{"formula": "IrCoNiSi₆", "sg": "Imm2", "xc": "DFT (PBE)", "remark": "doubtful: it includes the strain energy of another functional's geometry", "ΔH_mix relative to NiCo₂Si₆ (Immm) and NiIr₂Si₆ (Immm) [meV per atom]": 5.823}